{"compound": "baddeleyite (ZrO2)", "system": "S substituting for O, charge -1, spin 1/2, on the O site with 3 Zr at a mean 2.09 Å, about C1 symmetry, nucleus: Zr with 7 O at 2.03 to 2.32 Å, 4.0 Å from the atom with the most spin", "method": "hybrid DFT (HSE06)", "integrated spin magnetization in the atom's Voronoi volume [electrons]": 0.026, "local s-channel spin population (PAW-sphere projection) [electrons]": 0.002, "d-projected spin magnetization within the atom's PAW sphere [electrons]": 0.020}
{"compound": "α-cristobalite SiO2(101) surface with 2.4 OSi(CH3)3 and 2.4 OH groups per nm²", "system": "C atom (in a molecule with no bond to the surface; bonded to 2 H, O and C; one of 3 alike) of intact adsorbed (3-aminopropyl)triethoxysilane, surface concentration Γ = 0.61 nm⁻²", "method": "r²SCAN ΔSCF on r²SCAN+rVV10 geometries", "remark": "its lab check passed, but had no case like this; one of several forms of this termination", "E_B(C 1s) (adsorbate-free surface E_vac = 0, calibrated to one experimental line) [eV]": 291.56}
{"compound": "perovskite BaTiO3 with 4 Sr for Ba and 4 Hf for Ti in 8 formula units", "system": "one quasi-random cell, stress-free", "method": "DFT-LDA", "remark": "not checked against measurements", "excess energy over a mechanical mixture of 0.5 perovskite BaTiO3 and 0.5 perovskite SrHfO3 [meV per formula unit]": 65.0}
{"compound": "Si(100)-(2×1), with one Cl on each dimer atom", "system": "etch step (*O)2(*SiCl)SiCl + Cl(g) → (*O)(*SiCl)SiCl2 + *O• (Cl• breaking the Si-O back bond, from the Si side; O inserted in two of its back bonds), 1.18 nm² cell", "method": "HSE06-D3(BJ)//r²SCAN+rVV10 with a ωB97M-V cluster correction", "remark": "not checked against measurements; other bonds change too; without the halogen atom's spin-orbit coupling", "product energy with respect to the separated reactants [eV]": -1.91}
{"compound": "near-surface diffusion of O away from the bulk in Ni/Si-terminated NiSi(010)", "system": "cell axes ordered b < a < c, 5.2 atoms/nm² of O (3 per cell), weakest-bound adatom, from the most stable site no deeper than 2.15 Å out to the most stable surface site, remaining adatoms on the surface", "method": "RPBE on rescaled rev-vdW-DF2 geometries", "remark": "not checked against measurements; a whole plane shifted sideways, so it may depend on the slab's size; metastable, as a structure with a displaced host atom lies lower; a lower route may have been missed", "E_a (overall, without ZPE) [eV]": 0.33}
{"compound": "(0001) surface of β-Si3N4 covered with NH2 (6.0 nm⁻²) and NH (6.0 nm⁻²)", "system": "reaction NH2* + H2O2 → OOH* + NH3 (surface group's replacement), simulation cell of area 1.50 nm²", "method": "HSE06-D3(BJ)//r²SCAN+rVV10", "remark": "not checked against measurements", "reactant adsorption energy (negative if bound) [eV]": -0.64, "final-state energy with the by-product desorbed, referenced to the isolated reactants [eV]": -0.29, "ΔE from infinitely separated reactants to infinitely separated products for the best of the sites tested [eV]": -0.61, "energy of the adsorbed products relative to the separated reactants, prior to desorption [eV]": -0.59, "ΔE_des (gaseous product) [eV]": 0.30}
{"compound": "dissociation of adsorbed AlI3 into adsorbed AlI2 and I on CH2CHCH2-precovered Al/Rh-terminated RhAl(110) (3.0 CH2CHCH2/nm²)", "system": "A = 1.01 nm²", "method": "harmonic transition-state theory on rev-vdW-DF2", "remark": "this method missed its lab check on clean surfaces' barriers; no saddle, and the path may rise further; may be too fast, as any rise to the separated fragments isn't counted", "log10 of the rate constant of the forward reaction in s⁻¹ at 200 °C": 3.6, "log10 of the rate constant of the forward reaction in s⁻¹ at 300 °C": 5.1, "log10 of the rate constant of the forward reaction in s⁻¹ at 400 °C": 6.2, "base-10 logarithm of the reaction probability per incident gas molecule at 300 °C, if not blocked by the layer": 0.0}
{"compound": "gaseous GeF2(NH2)", "system": "name: amidodifluorogermanium", "method": "binary-encounter-Bethe (BEB) theory on G0W0 levels//ωB97X-D3(BJ)", "remark": "not checked against measurements", "electron-impact ionisation rate coefficient for Maxwellian electrons at kT = 2 eV [m³/s]": 1.1e-16, "electron-impact ionisation rate coefficient for Maxwellian electrons at kT = 3 eV [m³/s]": 9.8e-16, "electron-impact ionisation rate coefficient for Maxwellian electrons at kT = 5 eV [m³/s]": 7.4e-15, "electron-impact ionisation rate coefficient for Maxwellian electrons at kT = 10 eV [m³/s]": 4.4e-14}
{"compound": "reaction Rh(C2H4)2(acac)* → Rh(C2H4)(acac)* + C2H4* on Rh(100)", "system": "acac: acetylacetonate", "method": "rev-vdW-DF2", "remark": "this method missed its lab check; DFT didn't follow the whole path", "forward barrier E_a,fwd, referenced to the adsorbed reactant [eV]": 0.12, "apparent activation energy relative to the gas-phase reactant [eV]": -2.92}
{"compound": "amorphous Ga-Zn oxide (Ga:Zn = 1:1)", "system": "Ga atom (bonded to 4 O; 3.79 Å from the defect) at an O vacancy (charge 0; the missing O was bonded to 2 Ga and 1 Zn; nearest metals Ga at 1.6 Å, Zn at 1.7 Å, Ga at 2.8 Å, Zn at 3.0 Å and Ga at 3.2 Å)", "method": "DFT (r2SCAN)", "remark": "such values missed their lab check; a learned potential made the glass; the sign means little, as η is near 1", "C_Q(⁷¹Ga) [MHz]": 13.7, "EFG tensor asymmetry": 0.98}
{"compound": "Si40C44H60 model of a-SiC:H at 42 at% H", "system": "reaction Si-C + H2S → Si-SH + H-C of one molecule with one Si-C bond, at one typical 1.88 Å bond of the attacked SiC4 unit, leaving-group C attached to 2 H and 2 Si, its other bonds at 107°, 108° and 111° to this one", "method": "r²SCAN+rVV10", "remark": "this method missed its lab check on reaction energies; the glass is a bond-switching model", "Δ_rG at 25 °C and gas partial pressures of 1 bar each [eV]": 2.36, "Δ_rG at 400 °C and gas partial pressures of 1 bar each [eV]": 3.02, "Δ_rG at 900 °C and gas partial pressures of 1 bar each [eV]": 3.87}
{"compound": "reaction (CH3)2NNH2* → N(CH3)2* + NH2* on Ru(0001) precovered with 1.3 hfac per nm²", "system": "1.59 nm² cell, hfac: hexafluoroacetylacetonate", "method": "r²SCAN+rVV10//rev-vdW-DF2", "remark": "the same calculation in rev-vdW-DF2 missed its lab check on clean surfaces' barriers; the clean surface's cell may differ in width", "transition-state energy relative to that on the clean surface, both referenced to the gas phase [eV]": -0.41}
{"compound": "hexagonal TiB2", "space_group": "P6/mmm, #191", "system": "Cd substituting for Ti", "method": "RPBE on r²SCAN geometries", "remark": "not checked against measurements; may not be converged with the cell's size", "solution energy of Cd relative to bulk Cd and bulk Ti [eV]": 6.69}
{"compound": "hydroxylated α-Al2O3(0001), with 15.3 bridging OH per nm²", "system": "reaction O-H* + BMe3 → O-BMe2* + CH4 (first ligand exchange), 1.37 nm² cell", "method": "HSE06-D3(BJ)//r²SCAN+rVV10", "calculated gap between the highest occupied and lowest unoccupied levels of the unreacted thin slab (surface states included) [eV]": 5.65, "highest occupied level of the slab relative to the vacuum level before the reaction [eV]": -6.33, "position of the initial slab's lowest empty electronic state relative to E_vac [eV]": -0.68, "calculated gap between the highest occupied and lowest unoccupied levels of the reacted thin slab (surface states included, any gaseous product removed) [eV]": 5.74, "highest occupied orbital energy E_HOMO of the reacted slab (vacuum level at zero, any gaseous product desorbed) [eV]": -6.55, "position of the reacted slab's lowest empty electronic state relative to E_vac after release of any product gas [eV]": -0.82}
{"compound": "alpha-GaN", "system": "Sc substituting for Ga complexed with a N self-interstitial, charge +1, spin 1, about Cs symmetry, nucleus: Sc with 6 N at 2.03 to 2.64 Å, part of the defect, 2.12 Å from the atom with the most spin", "method": "DD-PBE0 on HSE06 geometries", "integrated spin magnetization in the atom's Voronoi volume [electrons]": 0.061}
{"compound": "otherwise adsorbate-free InN(10-10) surface", "system": "reaction AlCl3(g) + NH2* → NH(AlCl2)* + HCl(g) (exchange with a surface group; the two bonds swap partners) at a surface In atom, neighbouring N site occupied by H, cell area 1.61 nm²", "method": "HSE06-D3(BJ)//r²SCAN+rVV10", "remark": "not checked against measurements; a higher saddle may lie on the way; other bonds change too; the surface rearranged as it relaxed", "activation barrier from an intermediate [eV]": 2.07, "ΔE_TS with reactants at infinite separation as reference [eV]": -2.61, "E_b,rev from an intermediate state [eV]": 1.97, "overall kinetic barrier for reaction and desorption (largest cumulative climb between any state and a later one) [eV]": 2.82}
{"compound": "transition state for conversion of InH2(CH3) and H2 into InH3 and CH4 by homogeneous vapor-phase protonolysis", "system": "singlet PES", "method": "ωB97X-D3(BJ)", "H···C separation in the nascent bond [Å]": 1.52, "Mayer bond order of the incipient H···C bond": 0.34}
{"compound": "bilayer of MoSiGeN4 (N-Ge-N-Mo-N-Si-N from the bottom) on MoSi2N4 in AbBcBbA CbBaBbC stacking", "system": "stacking listed bottom to top, anions in uppercase, layers strained to a common in-plane lattice constant", "method": "rev-vdW-DF2", "remark": "not checked against measurements", "vacuum-aligned VBM (upper-side vacuum) [eV]": -4.943, "CBM energy referenced to the top-surface vacuum level [eV]": -3.942}
{"compound": "aqueous-phase scission of the scandium–oxygen bond in ScCl2(H2O)-OSc(OH)2(H2O) (a molecular model for Sc2O3) by the OH⁻ ion", "system": "3 additional explicit water molecules, 1 M etchant, hydrolysis", "method": "LC-ωPBE-D3(BJ)/SMD//B3LYP-D4", "remark": "this method missed its lab check; the metal has fewer neighbors than in many solids, so may react far more easily than its film; the metal may hold too few waters; ωB97M-V's barriers on metals are below measured ones; forms with a further bridge, which can be much lower, were left out", "overall free-energy barrier ΔG‡ (25 °C, largest climb from the reactants or any earlier minimum) [kJ/mol]": 50.2, "log10 of the per-bond transition state theory rate in s⁻¹ at 25 °C in 1 M etchant": 4.0}
{"compound": "single-layer SnS-type Sn2SSe with upper Sn/S and lower Sn/Se atoms", "system": "in a form that is relaxed from a start with the two planes slid opposite ways, and the metals close together between the chalcogens, on the polar form's lattice", "method": "DFT (r2SCAN)", "remark": "not checked against measurements", "energy referenced to the polar state [meV per 4-atom cell]": 209.71}
{"compound": "interstitial F near the interface of amorphous Al2O3 on amorphous InGaZn4O7", "system": "7.0 Å into the amorphous InGaZn4O7 from interface 1, bonded to 1 In + 1 Zn at charge +1, bonded to 1 In + 1 Zn at charge -1", "method": "HISS", "remark": "one site in one model; a metastable level in HSE06; involves a charge at which the stack's own anions bond to each other; the same calculation in HSE06 missed its lab check", "E(+1/0) − E_V, with E_V of amorphous InGaZn4O7 [eV]": 2.23}
{"compound": "4H-SiC", "system": "B substituting for C complexed with a Si-site vacancy, on the hexagonal site of Si and the quasi-cubic site of C, magnetic moment 1 μB at charge +2 and 0 μB at charge +1, metastable configuration at charge +1", "method": "DFT (r2SCAN)", "remark": "it has rearranged away from the named sites; a lower state was found; one charge is never the lowest (negative U); the same atoms are lower as another defect; such values missed their lab check", "emission bandwidth at 0 K for electron capture by a center of charge +2 [eV]": 0.34, "emission linewidth at 0 K for hole capture by the +1 charge state [eV]": 0.32}
{"compound": "In-Ga-O in the amorphous phase (In:Ga at. ratio 1:5)", "system": "H atom (neighbours Ga at 1.52 Å (which has 3 O), In at 2.30 Å (6 O); nearest O at 2.19 and 2.60 Å) at interstitial H (charge -1; as H on metal; nearest metals Ga at 1.5 Å, In at 2.3 Å, Ga at 2.3 Å, Ga at 3.5 Å and Ga at 3.5 Å)", "method": "DFT (r2SCAN)", "remark": "such values missed their lab check, which had only other elements; a learned potential made the glass; usually not the lowest form at this charge; includes a lasting rearrangement of the glass", "C_Q(²H) [MHz]": 0.084, "EFG tensor asymmetry": 0.23}
{"compound": "Al(C2H5)2Cl adsorbed on Al/Cu-terminated θ-CuAl2(101)", "method": "detailed balance with unit sticking on r²SCAN+rVV10//rev-vdW-DF2", "remark": "the same calculation in rev-vdW-DF2 missed its lab check on binding energies", "desorption rate constant at 200 °C, log10(k/s⁻¹)": -0.1, "desorption rate constant at 300 °C, log10(k/s⁻¹)": 2.9, "desorption rate constant at 400 °C, log10(k/s⁻¹)": 5.0}
{"compound": "freestanding Hf0.5Zr0.5O2 membrane with (-101) faces and 8 cation layers, derived from the monoclinic P21/c polymorph", "system": "alternating planes of hafnium and zirconium, uptake of 1 NH3 per 35 Å² cell on each face", "method": "one-shot HSE06 on r²SCAN+rVV10 orbitals and geometries", "remark": "not checked against measurements; sensitive to the arrangement of H; the k-mesh can miss a band edge", "mean electron affinity χ of the two faces, referenced to the bulk conduction band minimum [eV]": 0.91}
{"compound": "monoclinic Ga2O3", "system": "Ti substituting for Ga complexed with a H interstitial defect, charge +1, spin 1/2, on the Ga site with 6 O at a mean 2.00 Å, about C1 symmetry, nucleus: O with 2 Ga at 1.83 to 1.93 Å and 1 Ti at 1.99 Å, 1.99 Å from the atom with the most spin", "method": "DD-PBE0 on HSE06 geometries", "¹⁷O Fermi contact term [MHz]": 5.11, "¹⁷O dipolar hyperfine coupling T (A∥ = a_iso + 2T) [MHz]": -2.49, "¹⁷O NQCC [MHz]": -3.88, "integrated spin magnetization in the atom's Voronoi volume [electrons]": 0.020}
{"compound": "tungstenite (WS2)", "space_group": "P63/mmc, #194", "system": "Cl substituting for S complexed with a H interstitial defect, 2H polytype, at the measured lattice, charge 0, Cs symmetry, local vibrational mode: the 6th highest of 6, mostly of atoms other than the defect's H, in a phonon gap", "method": "DFT (r2SCAN)", "remark": "its lab check passed, but had no case like this", "harmonic wavenumber [cm⁻¹]": 241, "harmonic wavenumber with ³⁷Cl in place of ³⁵Cl at one Cl 1.85 Å from the defect's H [cm⁻¹]": 236}
{"compound": "Ge(110) with a monolayer of H (one on each outermost Ge atom)", "system": "etch step (*Ge)(*GeH)GeI2 + HI(g) → (*Ge)GeI3 + *GeH2 (HI breaking the Ge-Ge chain bond; once the site has reacted with 1 HI), in-plane cell area of 1.36 nm²", "method": "HSE06-D3(BJ)//r²SCAN+rVV10", "remark": "its k-points omit Γ, so the gap may be too wide; other bonds change too; the saddle covers only a later part of the step", "calculated HOMO–LUMO gap of the thin slab at the transition state, including surface states [eV]": 0.92}
{"compound": "OH adsorbed on AlN(10-10), with one F on each top Al and one H on each top N", "system": "coverage 1.08 per nm², intact", "method": "r²SCAN+rVV10", "remark": "a bond of the surface opens", "deformation energy of the substrate [eV]": 5.57, "molecular deformation energy on adsorption [eV]": 0.01, "adsorbate-surface interaction energy relative to the deformed fragments [eV]": -6.45, "dispersion component of the adsorption energy from the nonlocal correlation functional [eV]": -0.12, "ZPE change on adsorption [eV]": 0.17, "highest normal-mode wavenumber of the adsorbate in the harmonic approximation [cm⁻¹]": 3857}
{"compound": "cubic Ni", "space_group": "Fm-3m, #225", "system": "suspended (111)-oriented film, 1.2 nm in thickness,, 6-layer slab at 300 K, current in the [1-21] direction", "method": "RPBE on rescaled PBEsol geometries", "remark": "not checked against measurements", "ballistic conductance per unit width at E − E_F = -0.2 eV [G₀/nm]": 23.6, "ballistic conductance per unit width at E − E_F = -0.1 eV [G₀/nm]": 23.3, "ballistic conductance per unit width at E − E_F = +0.1 eV [G₀/nm]": 24.2, "ballistic conductance per unit width at E − E_F = +0.2 eV [G₀/nm]": 21.6}
{"compound": "tetragonal WSi2", "space_group": "I4/mmm, #139", "system": "Y substituting for Si", "method": "DFT (r2SCAN)", "Y Bader charge [e]": 1.39, "Y site moment, m(Y) [μB]": 0, "V_rel [Å^3]": 16.4, "shortest Y-W interatomic distance [Å]": 2.71, "shortest Y-Si interatomic distance [Å]": 2.72}
{"compound": "protolytic ligand substitution of TaF5(g) with CH3C(O)OH(g) that produces Ta(CH3C(O)O)F4(g) and releases HF(g)", "method": "ωB97M-V//ωB97X-D3(BJ)", "remark": "this method missed its lab check on activation energies; the saddle lies below the separated products", "activation enthalpy at 298 K relative to the separated reactants on the singlet surface [kJ/mol]": -24.2}